With PBE, we obtain for a two-dimensional structure of BiSnSbTe4 (R3m) (1 layer) (remark: doubtful) an electron affinity of 4.24 eV.
With PBEsol, we obtain for neutral antisite Si on the Ge sublattice (SiGe) in ordered PtGe0.5Si0.5 (Pmma) (32-atom cell) a density of states within about 0.4 eV of the Fermi level of 0.186 states/eV per atom.
Calculations on a neutral Cd vacancy in H2CdO2 (P-3m1) (under -1.6% of biaxial strain in the (0001) plane (on the ordered crystal's own axes), 45-atom cell) with PBE+D3(BJ) yield a mean outward shift of the defect site's first shell of neighbours of 0.189 Å and a largest shift of a host atom of 1.500 Å.
Calculations on AlOs2Ta (Fm-3m) with LDA (VWN) yield a density of states within about 0.4 eV of the Fermi level of 0.078 states/eV per atom.
With HSE06, we obtain for substitutional vanadium on the Zr site in cubic perovskite ZrBaO3 (1 in 8) a calculated gap between filled and empty levels of 2.910 eV, a net spin moment of the cell of 1 μB and a largest spin moment on one atom of 0.975 μB.
Calculations on Bh-ordered PtCo(11-20) surface (8.0 Å film) with PBEsol yield a work function of 5.10 eV.
Calculations on Be3MgO4(0 1 0) surface (Cm) (4.3 Å film) with PBE yield an ionization potential of 5.74 eV.
With PBE, we obtain for CuLaOTe(1 0 0) surface (P4/nmm) (6.3 Å film) an electron affinity of 2.21 eV.
Calculations on a neutral vacancy on the Se sublattice (VSe) (site 4 of 4) in a sheet of GeSb2Se4 (28-atom cell) with rev-vdW-DF2 (remark: doubtful) yield an electron affinity of 4.76 eV.
Calculations on Al3N2P (P3m1) with BLYP yield a density of states within about 0.4 eV of the Fermi level of 0.039 states/eV per atom.
Calculations on In4Ni8Re3Mn (Pm-3m) with SevenNet-l3i5 (machine-learned potential) yield a bulk modulus of 151 GPa.
Calculations on a neutral vacancy on the Te sublattice (VTe) (next to 2 Sn and 1 Zr) in a sheet of SnZrTe4 (36-atom cell, from the pure elements) with PBE yield a defect formation energy of 0.31 eV.
Calculations on a neutral Ge vacancy (site 4 of 4) in SnSi3Ge4 (R3m) (32-atom cell) with GFN1-xTB (tight binding) yield a density of states within about 0.4 eV of the Fermi level of 0.248 states/eV per atom.
With PBE+D3(BJ), we obtain for a sheet of 4Hb-TaSe2 (P63/mmc) (1 layer) a mean distance to the nearest neighbour of 2.600 Å, a height between the outermost atoms of 3.334 Å and a lattice constant a of 3.456 Å.
Calculations on substitutional P on the O site (PO) in t-ZrO2 (6.25% P) with r2SCAN yield a lattice constant c of 5.364 Å, a mean distance from the doped site to its 2 nearest neighbours of 2.391 Å and a change in volume per atom of 8.545 %.
Calculations on Cd4RbAs3(11-20) surface (R-3m) (6.7 Å film) with r2SCAN (remark: doubtful: it includes the strain energy of another functional's geometry) yield a surface energy of 0.47 J/m².